Computed values

| crystal | case | theory | intrinsic atomic orbital charge on Ge [e] | intrinsic atomic orbital charge on the salicylate ligand [e] | mean intrinsic atomic orbital charge per hydroxide ligand [e] | intrinsic atomic orbital charge on the most positive H [e] |
|---|---|---|---|---|---|---|
| aqueous [Ge(C7H4O3)(OH)3]⁻ | trigonal bipyramidal, singlet, ligand bound by 1 carboxyl O and 1 phenolic O; ligand, in any protonation state: salicylate | ωB97M-V/SMD//B3LYP-D4 with no outer waters | 1.73 | -1.22 | -0.50 | 0.404 |